Task: estimate the MACE-MPA-0 (machine-learned potential) result for Co3Al2 (R-3m) (+0.8% uniaxial strain along [0001]).
Answer: elastic strain energy 0.646 meV atom⁻¹ and σ (uniaxial, tension positive) 2.013 GPa

Task: estimate the r2SCAN meta-GGA result for Ir3 O8 Ru1 (Immm) (uniaxial [100] strain of +3%) (remark: doubtful).
Answer: elastic strain energy 15.26 meV atom⁻¹

Q: What does EAM (force field) give for Ag1 Al1 Cu1 Pt1 (Pmmm) (+1.5% shear deformation between [010] and [100]) (remark: doubtful: it relaxed to a cell whose proportions differ from the given one's by over 8%)?
A: The elastic strain energy is 0.728 meV atom⁻¹ and the stress in shear is 1.062 GPa.

Task: estimate the GAM result for CdHg3S4 (R3m) (-2.4% uniaxial strain along [11-20]).
Answer: elastic strain energy 2.530 meV atom⁻¹ and σ (uniaxial, tension positive) -1.101 GPa

Q: What does rev-vdW-DF2 give for Cl6 In1 Tl1 (C2) (biaxially strained by -3.6% in the (001) plane)?
A: The elastic strain energy is 12.67 meV atom⁻¹ and the average in-plane stress (σxx + σyy)/2 (tensile > 0) is -1.970 GPa.

Task: estimate the SevenNet-0 (machine-learned potential) result for Ca2 In1 Pt2 (C2/c) (+1.5% equibiaxial strain in (100), other strain components zero).
Answer: elastic strain energy 4.472 meV atom⁻¹ and average in-plane stress (σxx + σyy)/2 (tensile > 0) 1.925 GPa

Q: What does DFT (PBEsol) give for CuAu-ordered copper indium disulfide (uniaxial [110] strain of +1%)?
A: The elastic strain energy is 0.227 meV atom⁻¹ and the σ (uniaxial, tension positive) is 0.474 GPa.

Q: What does PET-OMAD-S+D3(BJ) (machine-learned potential) give for Al4 As1 Ga2 P5 (Cm) (+3% equibiaxial strain in (001), other strain components zero)?
A: The elastic strain energy is 20.67 meV atom⁻¹ and the average in-plane stress (σxx + σyy)/2 (tensile > 0) is 5.155 GPa.

Q: What does r2SCAN+rVV10 give for Pt3 S8 Sn1 (C2/m) (biaxially strained by -2.4% in the (100) plane)?
A: The elastic strain energy is 15.07 meV atom⁻¹ and the average in-plane stress (σxx + σyy)/2 (tensile > 0) is -5.054 GPa.

Task: estimate the SevenNet-l3i5 (machine-learned potential) result for Hf1 Si2 Zr1 (P4/mmm) (+3% strain along [100], no Poisson relaxation).
Answer: elastic strain energy 9.541 meV atom⁻¹ and σ (uniaxial, tension positive) 5.085 GPa

Q: What does OFR2 give for Ag1 Pt4 Sb3 Sr2 (P-4m2) (-4.5% strain along [001], no Poisson relaxation)?
A: The elastic strain energy is 23.45 meV atom⁻¹ and the σ (uniaxial, tension positive) is -7.739 GPa.

Task: estimate the GFN1-xTB (tight binding) result for Pt7Pd (Fm-3m) (+1.5% biaxial strain in the (001) plane).
Answer: elastic strain energy 0.831 meV atom⁻¹ and average in-plane stress (σxx + σyy)/2 (tensile > 0) 0.580 GPa

Q: What does GFN1-xTB (tight binding) give for Ir8 Ni1 (I4/mmm) (uniaxial [100] strain of +0.75%)?
A: The elastic strain energy is 0.645 meV atom⁻¹ and the σ (uniaxial, tension positive) is 1.514 GPa.

Task: estimate the rVV10 result for C₁₄H₄S₁₂ (P2₁) (-2.4% strain along [100], no Poisson relaxation) (remark: doubtful: the cell isn't fully relaxed).
Answer: elastic strain energy 0.988 meV atom⁻¹ and σ (uniaxial, tension positive) -0.889 GPa

Q: What does SOGGA11 give for Ag3Zn6Ga2BO12 (I222) (+0.75% biaxial strain in the (010) plane)?
A: The elastic strain energy is 0.283 meV atom⁻¹ and the average in-plane stress (σxx + σyy)/2 (tensile > 0) is 0.634 GPa.

Q: What does PET-OMat-S (machine-learned potential) give for Gd1 P2 Y1 (R-3m) (+2.4% equibiaxial strain in (0001), other strain components zero)?
A: The elastic strain energy is 14.89 meV atom⁻¹ and the average in-plane stress (σxx + σyy)/2 (tensile > 0) is 4.104 GPa.

Task: estimate the CHGNet 0.3.0 (machine-learned potential) result for Ge1 Si5 (P-3m1) (uniaxial [0001] strain of -2%).
Answer: elastic strain energy 2.049 meV atom⁻¹ and σ (uniaxial, tension positive) -1.539 GPa

Task: estimate the SevenNet-l3i5 (machine-learned potential) result for Cl5 Ga1 Na4 (C2/m) (biaxially strained by +1% in the (001) plane).
Answer: elastic strain energy 0.648 meV atom⁻¹ and average in-plane stress (σxx + σyy)/2 (tensile > 0) 0.422 GPa

Task: estimate the PET-MAD-S 1.6+D3(BJ) (machine-learned potential) result for Li7 O6 Ta1 (R3) (biaxially strained by +1% in the (10-10) plane).
Answer: elastic strain energy 1.209 meV atom⁻¹ and average in-plane stress (σxx + σyy)/2 (tensile > 0) 2.073 GPa

Task: estimate the rev-vdW-DF2 result for HfTe₅ (hafnium pentatelluride) (Cmcm) (uniaxial [001] strain of -1.5%).
Answer: elastic strain energy 1.465 meV atom⁻¹ and σ (uniaxial, tension positive) -0.953 GPa

Q: What does PET-OMat-S (machine-learned potential) give for RbCr5S8 (C2/m) (+0.5% biaxial strain in the (001) plane)?
A: The elastic strain energy is 0.384 meV atom⁻¹ and the average in-plane stress (σxx + σyy)/2 (tensile > 0) is 0.635 GPa.

Task: estimate the PET-OMat-S (machine-learned potential) result for Ge1 Mn8 (I4/mmm) (biaxially strained by +0.8% in the (001) plane).
Answer: elastic strain energy 0.699 meV atom⁻¹ and average in-plane stress (σxx + σyy)/2 (tensile > 0) 1.154 GPa

Q: What does PET-OMAD-S+D3(BJ) (machine-learned potential) give for zircon-type ScVO4 (I41/amd) (+2% biaxial strain in the (001) plane)?
A: The elastic strain energy is 7.587 meV atom⁻¹ and the average in-plane stress (σxx + σyy)/2 (tensile > 0) is 5.120 GPa.

Task: estimate the DFT-LDA result for Ca1 Cl6 Cs1 Sb1 (P312) (+1% equibiaxial strain in (0001), other strain components zero) (remark: doubtful: it relaxed to a cell whose proportions differ from the given one's by over 8%).
Answer: elastic strain energy 1.130 meV atom⁻¹ and average in-plane stress (σxx + σyy)/2 (tensile > 0) 0.560 GPa